Li₈SnWO₈ in No. 2 by GGA-PBE (remark: doubtful: the cell and its end members may not have kept one structure) → ΔE_mix vs. I4/m Li₄WO₄ and I4/m Li₄SnO₄ -64.19 meV atom⁻¹